Experiment gives Si (Fd-3m) a defect level below the conduction band of 0.33 eV (for N, donor, off-center substitutional site) and a defect level below the conduction band of 0.19 eV (for N, donor, off-center substitutional).
Task: estimate the HISS result for the point defect N(Si) in c-Si (net spin 0 μB at charge +1 and 1 μB at charge 0) (remark: this method missed its lab check).
Answer: transition level ε(+/0) measured from the VBM 0.53 eV and donor ionization energy (+/0) 0.90 eV

Task: estimate the HSE06//r2SCAN+rVV10 result for hydroxylated monoclinic HfO2(-111), with 2.3 terminal OH and 2.3 bridging OH per nm², after replacing 3.1 OH per nm² by Cl (1.31 nm² cell).
Answer: highest occupied energy level of the slab with respect to vacuum -7.83 eV and CBM of the slab vs. vacuum -2.30 eV

Q: What does r2SCAN+rVV10 give for an inhibitor layer of HCOOH (bound by HCOOH + OH* → CHO2* + H2O) on methyl-functionalized amorphous SiO2 (model of SiOCH) with 2.8 Si-CH3/nm² and 1.4 OH/nm² (1.45 nm² cell, 0.7 molecules per nm²) (remark: one patch of a glass that a learned potential made; the slab may have a lower form)?
A: The vacuum-aligned highest occupied level of the slab is -7.23 eV and the LUMO energy of the slab relative to the vacuum level is -1.39 eV.

Task: estimate the DFT (r2SCAN) result for wurtzite AlN with Sc on 16.7% of the cation sites ((0001) film at 0% biaxial strain, one quasi-random Al40Sc8N48 cell, uniform polarization reversal through the layered hexagonal structure) (remark: the same calculation in r2SCAN+rVV10 missed its lab check; real films switch at far lower fields).
Answer: E_c,int from the path's maximum slope, forward direction 30.9 MV/cm and backward intrinsic coercive field (maximum-slope estimate from the switching path) 31.0 MV/cm